Computed values

Al1 Rh2 W1 in P4/mmm, tetragonal | LDA | Debye temperature ΘD from the average sound velocity 481.6 K
1T-zirconium ditelluride, +2% uniaxial strain along [11-20] | r2SCAN+D3(BJ) | lattice constant a 3.992 Å | lattice parameter c 6.672 Å | mass per unit volume 6.176 g/cm3 | average nearest-neighbor distance 2.899 Å | shortest Te–X distance (X in the first shell) 2.899 Å | d_max from Te to its first coordination shell 2.913 Å; vs measured: unstrained ZrTe2 (CdI2 type, P-3m1): a = 3.94 Å; unstrained ZrTe2 (P-3m1): density = 6.38 g/cm³
Ba2 Bi1 O6 Ta1 in Pmm2, orthorhombic, -3% uniaxial strain along [010], other dimensions held | rSCAN (remark: doubtful) | electron band mass 1.27 m_e
In2ZnSiO4 in C2/m, +4.5% biaxial strain in the (001) plane | GGA-PBEsol | near-Fermi-level density of states (DOS, window half-width ≈ 0.2 eV) 0.050 states/eV per atom | E_strained − E_unstrained 43.70 meV atom⁻¹ | ⟨σ∥⟩ (tension positive) 11.77 GPa